Simulation summary

N₂H₄* → 2 NH₂* on Cp-precovered Ru(0001) (1.9 Cp/nm²), cell cross-section 1.59 nm^2 / harmonic transition-state theory on rev-vdW-DF2 (remark: this method missed its lab check on clean surfaces' barriers) / log10 k_fwd (s⁻¹) at 200 °C: 10.2 / log10 k_fwd (s⁻¹) at 300 °C: 10.7 / log10 k_fwd (s⁻¹) at 400 °C: 11.1 / common logarithm of the rate constant of the back reaction in s⁻¹ per site, at 300 °C and unit coverages: -6.5
scission of surface-bound MoO(C₂H₅)Cl₃ into surface-bound MoOCl₃ and C₂H₅ on Mo(110) / harmonic transition-state theory on optB88-vdW//rev-vdW-DF2 (remark: the same calculation in rev-vdW-DF2 missed its lab check on barriers; only an estimate, as no saddle converged) / log10 k_fwd (s⁻¹) at 200 °C: 9.3 / log10 k_fwd (s⁻¹) at 300 °C: 9.9 / log10 k_fwd (s⁻¹) at 400 °C: 10.3 / common logarithm of the rate constant of the back reaction in s⁻¹ per site, at 300 °C and unit coverages: 0.9
surface reaction Rh(CH₃)(CO)₂* + H* ⟶ Rh(CO)₂* + CH₄* on the Rh(111) slab / harmonic transition-state theory on r²SCAN+rVV10//rev-vdW-DF2 (remark: the same calculation in rev-vdW-DF2 missed its lab check on barriers; the slab's lower magnetic state isn't used) / log10 of the forward rate coefficient in s⁻¹ per surface site at 200 °C, for unit coverages of the reactants: 1.5 / log10 of the forward rate coefficient in s⁻¹ per surface site at 300 °C, for unit coverages of the reactants: 3.8 / log10 of the forward rate coefficient in s⁻¹ per surface site at 400 °C, for unit coverages of the reactants: 5.4 / common logarithm of the rate constant of the back reaction in s⁻¹ per site, at 300 °C and unit coverages: 2.3